Relaxed structures from a DFT study of Au on Ga's site at the As core of the Frank partial of vacancy type in GaAs (F-43m)

They can include metastable forms and reference structures, such as a clean host or a free molecule. Learned potentials proposed many of the starting structures, and made any amorphous part.

The defect in the dipole's cell (As308AuGa307), relaxed in r2SCAN:
616
Lattice="21.3215 -21.2769 -1.8854 20.0624 21.2769 1.9412 0 0 16.0337" pbc="T T T"
Ga 10.262 -3.609 -0.05
As 23.97 -11.883 0.049
Ga 26.292 -11.055 0.029
As 26.291 -8.595 0.033
Ga 28.54 -7.631 0.009
As 33.069 -7.466 0.034
Ga 7.861 -6.637 0.037
As 21.706 -5.309 0.049
As 28.512 -5.221 0.023
As 14.835 -4.93 0.046
Ga 24.008 -4.549 0.041
As 7.899 -4.171 0.023
Ga 30.552 -3.89 0.037
Ga 3.34 -2.965 0.026
As 24.1 -2.114 0.038
Ga 29.542 -1.706 0.034
Ga 26.364 -1.231 0.022
As 3.478 -0.484 0.037
Ga 12.562 -0.534 0.031
As 37.702 -0.355 0.048
As 19.098 -18.342 0.089
Ga 21.486 -17.582 0.091
As 21.584 -15.119 0.07
Ga 23.947 -14.348 0.056
Ga 16.945 -14.096 0.074
As 16.998 -11.628 0.065
Ga 19.345 -10.945 0.062
Ga 12.43 -10.395 0.073
As 19.376 -8.494 0.057
As 12.442 -7.938 0.081
Ga 21.699 -7.755 0.051
Ga 14.806 -7.369 0.052
Ga 35.27 -6.266 0.054
Ga 17.185 -4.316 0.058
As 35.274 -3.739 0.052
Ga 37.632 -2.852 0.056
As 17.235 -1.895 0.077
Ga 19.554 -1.165 0.063
As 12.585 1.876 0.861
Ga 9.505 7.482 1.785
Ga 7.411 3.525 1.923
As 7.384 6.124 1.931
As 9.553 9.972 1.862
Ga 11.683 11.318 1.914
Ga 27.478 -14.317 2.021
As 27.482 -11.81 2.036
Ga 29.698 -10.654 2.002
As 29.767 -8.186 2.027
Ga 25.153 -7.776 2.041
As 8.958 -7.56 2.049
Ga 31.891 -6.796 2.041
As 25.151 -5.324 2.042
Ga 27.411 -4.399 2.028
As 31.886 -4.283 2.042
Ga 13.708 -4.045 2.029
As 4.487 -3.848 2.029
Ga 6.871 -3.183 2.035
Ga 34.049 -2.938 2.049
As 27.726 -1.967 2.031
As 13.661 -1.623 2.015
Ga 22.994 -1.252 2.047
As 7.13 -0.689 2.027
As 34.06 -0.308 2.04
Ga 4.789 0.304 2.02
Ga 38.942 0.455 2.05
Ga 31.87 0.991 2.03
As 22.99 1.176 2.043
Ga 25.299 1.949 2.033
As 4.971 2.801 2.006
As 32.155 3.475 2.02
Ga 34.538 4.033 2.022
As 25.308 4.356 2.023
As 18.546 4.535 2.04
Ga 27.651 4.927 2.02
Ga 20.836 5.307 2.025
As 34.651 6.521 2.01
As 27.729 7.36 2.004
As 14.119 7.691 1.969
As 20.855 7.745 1.997
Ga 30.107 7.867 2.006
Ga 23.169 8.481 1.999
Ga 16.365 8.599 1.981
As 30.126 10.325 1.996
As 23.191 10.923 1.983
As 16.317 11.037 1.962
Ga 25.53 11.604 1.987
Ga 18.621 11.872 1.97
As 25.559 14.05 1.975
As 18.635 14.325 1.958
Ga 20.974 15.103 1.966
As 21.033 17.561 1.957
As 22.674 -18.409 2.1
Ga 17.932 -17.488 2.092
As 25.127 -15.157 2.063
As 18.062 -15.008 2.078
Ga 20.425 -14.277 2.075
As 20.479 -11.813 2.065
As 13.547 -11.329 2.066
Ga 22.817 -11.05 2.055
Ga 15.897 -10.705 2.068
As 22.841 -8.591 2.052
As 15.918 -8.251 2.064
Ga 18.267 -7.615 2.061
Ga 11.306 -6.95 2.055
As 18.289 -5.176 2.062
As 11.312 -4.461 2.053
Ga 20.606 -4.452 2.055
As 20.684 -2.014 2.055
Ga 16.065 -1.047 2.054
As 16.229 1.345 2.071
Ga 18.51 2.107 2.054
Ga 14.03 5.312 2.221
As 11.623 4.874 2.805
As 12.704 1.599 3.384
As 10.847 7.004 3.744
Ga 12.92 8.343 3.943
As 12.895 10.757 3.942
As 17.496 17.602 3.95
As 19.957 20.876 3.947
Ga 26.283 -11.055 4.044
As 26.286 -8.594 4.047
As 12.445 -7.925 4.035
Ga 28.521 -7.603 4.028
As 28.502 -5.202 4.038
Ga 30.552 -3.888 4.044
Ga 3.342 -2.963 4.026
As 17.228 -1.886 4.043
Ga 29.54 -1.706 4.016
Ga 19.549 -1.16 4.044
Ga 26.37 -1.24 4.048
As 3.481 -0.481 4
Ga 1.148 0.396 3.995
As 30.531 0.494 4.039
Ga 35.353 0.516 4.036
As 26.399 1.142 4.047
Ga 21.859 2.02 4.044
Ga 15.037 2.136 4.022
As 8.528 2.604 4.036
As 35.612 3.049 4.031
Ga 3.749 3.641 3.983
As 28.739 4.115 4.042
As 21.923 4.453 4.036
Ga 31.125 4.479 4.037
Ga 24.23 5.192 4.042
As 31.213 6.938 4.015
Ga 33.576 7.486 4.017
As 24.28 7.622 4.003
As 17.46 7.788 4.002
Ga 26.619 8.277 3.988
Ga 19.753 8.592 4.006
As 26.646 10.712 3.986
As 19.755 11.038 3.981
Ga 29.019 11.256 3.997
Ga 15.14 11.791 3.963
Ga 22.08 11.796 3.985
As 15.148 14.262 3.951
As 22.115 14.25 3.973
Ga 24.466 14.962 3.981
Ga 17.466 15.135 3.96
Ga 19.864 18.4 3.957
As 19.1 -18.341 4.1
Ga 21.488 -17.583 4.103
As 21.583 -15.119 4.082
Ga 23.943 -14.348 4.071
Ga 16.944 -14.1 4.08
As 23.965 -11.883 4.062
As 17 -11.633 4.07
Ga 19.348 -10.946 4.069
Ga 12.438 -10.382 4.054
As 19.378 -8.495 4.064
Ga 21.704 -7.757 4.058
As 33.067 -7.458 4.055
Ga 14.804 -7.338 4.063
Ga 7.858 -6.636 4.057
Ga 35.27 -6.259 4.065
As 21.71 -5.311 4.057
As 14.821 -4.89 4.057
Ga 24.015 -4.553 4.05
Ga 17.179 -4.307 4.06
As 7.894 -4.166 4.06
As 35.273 -3.734 4.054
Ga 37.631 -2.849 4.064
As 24.103 -2.118 4.053
Ga 12.668 -0.724 4.089
As 37.701 -0.352 4.053
Ga 8.221 0.105 4.134
As 19.555 1.271 4.08
As 15.23 4.515 4.132
Ga 17.482 5.358 4.062
Ga 10.26 -3.633 4.163
Ga 10.968 3.109 4.339
As 10.334 -1.211 4.796
Ga 28.612 1.824 4.8
Ga 9.537 7.369 5.837
As 7.348 6.145 5.909
As 9.587 9.901 5.856
Ga 11.679 11.327 5.945
As 27.488 -11.812 6.045
Ga 29.708 -10.662 5.982
As 29.771 -8.189 6.02
As 4.461 -3.852 6.037
As 34.121 -0.336 6.049
Ga 4.652 0.335 6.025
Ga 31.929 0.87 6.04
As 22.941 1.165 6.046
Ga 25.222 1.908 6.038
As 4.94 2.818 5.997
As 32.152 3.411 6.029
Ga 7.363 3.594 6.013
Ga 34.523 4.024 6.033
As 25.35 4.338 6.027
Ga 27.678 5.06 6.024
Ga 20.836 5.295 6.05
As 34.65 6.513 6.024
As 14.006 7.531 5.956
As 27.717 7.458 6.011
As 20.873 7.737 6.005
Ga 30.111 7.887 6.013
Ga 16.262 8.521 5.992
Ga 23.182 8.483 6.007
As 30.135 10.341 6.003
As 23.195 10.923 5.991
As 16.286 10.984 5.97
Ga 25.538 11.586 5.996
Ga 18.595 11.845 5.98
As 25.562 14.038 5.988
As 18.624 14.307 5.967
Ga 20.966 15.095 5.973
As 21.033 17.557 5.962
As 22.68 -18.407 6.112
Ga 17.929 -17.486 6.1
As 25.135 -15.153 6.079
As 18.06 -15.004 6.088
Ga 20.423 -14.275 6.085
Ga 27.492 -14.319 6.057
As 20.479 -11.81 6.076
As 13.536 -11.308 6.072
Ga 22.818 -11.047 6.069
Ga 15.895 -10.713 6.069
As 22.842 -8.588 6.064
As 15.915 -8.263 6.058
Ga 25.155 -7.776 6.056
As 8.973 -7.572 6.057
Ga 18.262 -7.617 6.066
Ga 11.356 -7.082 6.068
Ga 31.885 -6.777 6.052
As 25.153 -5.324 6.056
As 18.281 -5.181 6.063
As 11.403 -4.653 6.069
Ga 20.598 -4.457 6.058
Ga 27.416 -4.403 6.054
As 31.882 -4.266 6.054
Ga 13.732 -3.982 6.072
Ga 6.827 -3.168 6.059
Ga 34.063 -2.949 6.059
As 20.651 -2.022 6.058
As 27.747 -1.97 6.051
As 13.837 -1.531 6.092
Ga 22.967 -1.262 6.051
Ga 16.194 -1.025 6.073
As 6.911 -0.639 6.079
Ga 38.949 0.454 6.059
As 16.058 1.377 6.122
Ga 18.393 2.115 6.073
As 18.54 4.539 6.083
Ga 13.914 5.08 6.091
As 12.118 3.43 6.441
As 10.374 -1.178 7.325
Ga 28.612 1.826 7.273
As 10.704 6.876 7.865
Ga 12.836 8.208 7.949
As 12.875 10.667 7.946
As 7.91 -4.17 8.04
Ga 10.271 -3.608 7.971
Ga 3.344 -2.958 8.042
Ga 26.362 -1.234 8.038
Ga 8.322 0.21 7.954
Ga 1.148 0.397 8.031
As 30.529 0.494 8.038
As 26.398 1.148 8.033
As 19.567 1.26 8.049
As 8.578 2.825 8.042
As 35.612 3.046 8.038
Ga 3.759 3.647 8.003
As 28.737 4.121 8.013
As 21.945 4.447 8.043
Ga 31.125 4.481 8.017
Ga 24.245 5.19 8.017
As 31.213 6.94 8.016
Ga 33.572 7.5 8.021
As 24.281 7.62 8.015
As 17.461 7.786 7.99
Ga 26.619 8.274 8.033
Ga 19.755 8.587 7.997
As 26.644 10.707 8.011
As 19.754 11.033 7.985
Ga 29.015 11.249 8.007
Ga 15.112 11.76 7.964
Ga 22.078 11.793 7.992
As 15.137 14.245 7.957
As 22.109 14.247 7.98
Ga 24.459 14.957 7.985
Ga 17.458 15.128 7.966
As 17.496 17.599 7.957
Ga 19.869 18.402 7.964
As 19.98 20.879 7.954
As 19.097 -18.341 8.106
Ga 21.484 -17.58 8.109
As 21.585 -15.117 8.091
Ga 23.947 -14.344 8.086
Ga 16.945 -14.093 8.09
As 23.973 -11.88 8.073
As 16.998 -11.624 8.08
Ga 26.297 -11.056 8.062
Ga 19.345 -10.942 8.078
Ga 12.43 -10.396 8.089
As 26.295 -8.597 8.06
As 19.373 -8.491 8.073
As 12.443 -7.94 8.097
Ga 21.698 -7.754 8.067
Ga 28.547 -7.64 8.051
As 33.065 -7.459 8.058
Ga 14.808 -7.372 8.061
Ga 7.864 -6.639 8.054
Ga 35.268 -6.263 8.074
As 21.702 -5.307 8.065
As 28.517 -5.228 8.055
As 14.835 -4.937 8.054
Ga 24.006 -4.549 8.057
Ga 17.184 -4.319 8.072
Ga 30.553 -3.89 8.065
As 35.273 -3.737 8.07
Ga 37.63 -2.851 8.073
As 24.096 -2.114 8.054
As 17.235 -1.901 8.093
Ga 29.54 -1.707 8.058
Ga 19.553 -1.17 8.078
Ga 12.7 -0.58 8.077
As 3.482 -0.474 8.052
As 37.699 -0.355 8.064
Ga 35.352 0.514 8.062
Ga 21.867 2.014 8.054
As 15.133 4.526 8.123
Ga 17.407 5.357 8.082
Ga 14.971 2.122 8.225
Ga 10.715 4.379 8.175
As 12.612 1.752 8.841
Ga 9.47 7.558 9.828
As 14.1 7.658 9.949
As 9.534 10.016 9.912
Ga 11.682 11.33 9.939
Ga 27.407 -4.396 10.049
As 4.496 -3.839 10.043
Ga 6.884 -3.17 10.041
As 27.722 -1.964 10.05
As 7.157 -0.659 10.024
Ga 4.797 0.311 10.03
Ga 31.87 0.991 10.047
Ga 25.299 1.948 10.049
As 4.954 2.812 10.023
As 32.155 3.475 10.037
Ga 7.36 3.595 10.033
Ga 34.538 4.034 10.039
As 25.31 4.356 10.043
Ga 27.653 4.926 10.038
Ga 20.848 5.305 10.041
As 7.359 6.171 9.965
As 34.651 6.522 10.027
As 27.731 7.359 10.022
As 20.86 7.743 10.011
Ga 30.108 7.865 10.023
Ga 23.172 8.481 10.014
Ga 16.346 8.588 9.985
As 30.127 10.322 10.012
As 23.193 10.924 9.999
As 16.309 11.028 9.973
Ga 25.532 11.605 10.004
Ga 18.615 11.867 9.984
As 25.562 14.052 9.991
As 18.634 14.322 9.974
Ga 20.974 15.104 9.982
As 21.036 17.563 9.973
As 22.667 -18.411 10.115
Ga 17.931 -17.487 10.109
As 25.128 -15.16 10.093
As 18.06 -15.006 10.095
Ga 20.424 -14.276 10.095
Ga 27.483 -14.322 10.084
As 20.476 -11.811 10.082
As 27.485 -11.817 10.076
As 13.546 -11.33 10.082
Ga 22.815 -11.048 10.076
Ga 15.896 -10.703 10.085
Ga 29.715 -10.688 10.082
As 22.837 -8.589 10.07
As 15.915 -8.249 10.081
As 29.774 -8.21 10.075
Ga 25.149 -7.775 10.062
As 8.958 -7.568 10.064
Ga 18.264 -7.613 10.079
Ga 11.304 -6.956 10.072
Ga 31.892 -6.806 10.074
As 25.147 -5.323 10.06
As 18.285 -5.175 10.081
As 11.316 -4.472 10.073
Ga 20.602 -4.451 10.072
As 31.888 -4.291 10.066
Ga 13.723 -4.098 10.065
Ga 34.049 -2.941 10.069
As 20.678 -2.014 10.075
As 13.693 -1.703 10.069
Ga 22.989 -1.252 10.064
Ga 16.073 -1.07 10.087
As 34.059 -0.309 10.058
Ga 38.939 0.455 10.065
As 22.989 1.176 10.061
As 16.256 1.32 10.107
Ga 18.524 2.095 10.075
As 18.564 4.524 10.054
Ga 14.014 5.265 10.143
As 11.585 4.748 10.541
As 12.733 1.512 11.384
As 10.87 6.863 11.69
Ga 12.908 8.283 11.933
As 12.89 10.712 11.949
Ga 3.34 -2.966 12.038
Ga 29.54 -1.705 12.035
As 3.475 -0.485 12.002
Ga 1.143 0.393 12.005
Ga 15.029 2.123 12.036
As 35.612 3.048 12.047
Ga 3.739 3.639 12.016
As 31.213 6.938 12.033
Ga 33.576 7.485 12.034
As 24.279 7.621 12.02
As 17.458 7.786 12.004
Ga 26.618 8.275 12.004
Ga 19.751 8.591 12.015
As 26.645 10.709 12.002
As 19.755 11.038 11.994
Ga 29.018 11.25 12.012
Ga 15.13 11.773 11.975
Ga 22.08 11.798 12
As 15.144 14.249 11.965
As 22.118 14.253 11.988
Ga 24.471 14.967 11.997
Ga 17.462 15.129 11.975
As 17.494 17.597 11.965
Ga 19.861 18.398 11.972
As 19.953 20.875 11.959
As 19.099 -18.343 12.117
Ga 21.487 -17.586 12.123
As 21.582 -15.122 12.101
Ga 23.943 -14.352 12.098
Ga 16.942 -14.1 12.097
As 23.961 -11.885 12.082
As 16.997 -11.632 12.087
Ga 26.278 -11.055 12.071
Ga 19.344 -10.946 12.087
Ga 12.436 -10.385 12.071
As 26.282 -8.593 12.067
As 19.375 -8.494 12.082
As 12.445 -7.929 12.053
Ga 21.699 -7.756 12.075
Ga 28.516 -7.6 12.053
As 33.077 -7.492 12.073
Ga 14.806 -7.352 12.094
Ga 7.855 -6.642 12.067
Ga 35.271 -6.273 12.081
As 21.706 -5.31 12.075
As 28.499 -5.2 12.058
As 14.825 -4.91 12.1
Ga 24.009 -4.55 12.066
Ga 17.179 -4.311 12.088
As 7.89 -4.174 12.067
Ga 30.55 -3.888 12.063
As 35.274 -3.743 12.07
Ga 37.63 -2.852 12.081
As 24.099 -2.116 12.07
As 17.228 -1.891 12.083
Ga 19.548 -1.162 12.071
Ga 26.364 -1.236 12.064
Ga 12.688 -0.77 12.129
As 37.7 -0.355 12.069
As 30.531 0.494 12.056
Ga 35.352 0.515 12.053
As 26.397 1.145 12.064
As 19.562 1.269 12.106
Ga 21.864 2.019 12.066
As 8.516 2.594 12.059
As 28.739 4.115 12.061
As 15.216 4.512 12.084
As 21.922 4.453 12.058
Ga 31.126 4.479 12.054
Ga 24.228 5.191 12.062
Ga 17.468 5.355 12.051
Ga 10.255 -3.638 12.179
Ga 8.222 0.094 12.151
Ga 10.972 3.081 12.209
As 10.329 -1.219 12.814
Ga 28.612 1.824 12.817
As 7.372 6.072 13.946
Ga 9.628 7.159 13.86
As 9.639 9.771 13.903
Ga 29.724 -10.696 13.98
As 29.777 -8.213 14.026
Ga 4.633 0.319 14.033
As 4.934 2.795 14.01
As 32.152 3.411 14.047
As 25.348 4.339 14.047
Ga 13.937 5.097 14.049
Ga 27.676 5.06 14.042
As 34.648 6.513 14.041
As 14.025 7.541 13.955
As 27.715 7.457 14.029
As 20.866 7.737 14.019
Ga 30.11 7.885 14.03
Ga 16.275 8.528 13.997
Ga 23.177 8.481 14.022
As 30.134 10.338 14.021
As 23.192 10.921 14.007
As 16.291 10.986 13.982
Ga 11.686 11.278 13.962
Ga 25.535 11.583 14.012
Ga 18.598 11.847 13.994
As 25.559 14.035 14.003
As 18.625 14.308 13.982
Ga 20.966 15.095 13.988
As 21.031 17.555 13.976
As 22.682 -18.411 14.13
Ga 17.93 -17.487 14.117
As 25.148 -15.165 14.094
As 18.058 -15.006 14.104
Ga 20.42 -14.277 14.102
Ga 27.516 -14.338 14.072
As 20.475 -11.812 14.092
As 27.494 -11.826 14.057
As 13.535 -11.309 14.09
Ga 22.811 -11.047 14.084
Ga 15.894 -10.717 14.092
As 22.837 -8.588 14.08
As 15.917 -8.269 14.087
Ga 25.147 -7.771 14.07
As 8.97 -7.572 14.073
Ga 18.263 -7.62 14.087
Ga 11.354 -7.085 14.084
Ga 31.888 -6.794 14.06
As 25.149 -5.32 14.071
As 18.283 -5.184 14.087
As 11.399 -4.656 14.087
Ga 20.599 -4.457 14.079
Ga 27.408 -4.391 14.065
As 31.886 -4.279 14.066
Ga 13.726 -3.981 14.107
As 4.448 -3.865 14.052
Ga 6.81 -3.191 14.062
Ga 34.064 -2.955 14.073
As 20.654 -2.022 14.081
As 27.743 -1.961 14.063
Ga 22.968 -1.261 14.071
Ga 16.18 -1.011 14.104
As 6.874 -0.682 14.062
As 34.121 -0.339 14.066
Ga 38.949 0.452 14.074
Ga 31.93 0.87 14.056
As 22.943 1.166 14.069
As 16.053 1.394 14.143
Ga 25.223 1.909 14.058
Ga 18.392 2.12 14.092
Ga 7.378 3.507 14.102
Ga 34.524 4.023 14.05
As 18.512 4.545 14.092
Ga 20.815 5.296 14.064
As 13.821 -1.524 14.152
As 12.184 3.418 14.251
As 10.282 -1.177 15.34
Ga 28.613 1.827 15.29
As 10.851 6.692 15.925
Ga 8.183 0.222 15.965
Ga 1.148 0.394 16.048
As 8.663 2.677 16.03
Ga 3.766 3.63 16.021
As 28.738 4.121 16.029
Ga 31.125 4.481 16.034
Ga 24.235 5.19 16.033
As 31.212 6.94 16.033
Ga 33.572 7.5 16.038
As 24.277 7.62 16.031
As 17.459 7.795 16.007
Ga 12.88 8.18 15.975
Ga 26.615 8.273 16.05
Ga 19.753 8.589 16.013
As 12.889 10.643 15.965
As 26.641 10.706 16.028
As 19.752 11.034 16.001
Ga 29.012 11.25 16.024
Ga 15.119 11.752 15.982
Ga 22.076 11.79 16.008
As 15.141 14.238 15.974
As 22.104 14.242 15.997
Ga 24.451 14.948 16.001
Ga 17.46 15.126 15.983
As 17.496 17.597 15.973
Ga 19.868 18.4 15.98
As 19.981 20.877 15.97
As 30.53 0.494 16.055
Ga 35.353 0.513 16.078
As 26.4 1.149 16.052
As 19.563 1.266 16.068
Ga 21.864 2.017 16.074
As 35.612 3.045 16.054
As 21.931 4.45 16.058
Ga 17.388 5.368 16.099
Ga 14.967 2.206 16.221
As 15.091 4.596 16.159
Au 11.305 4.252 16.429
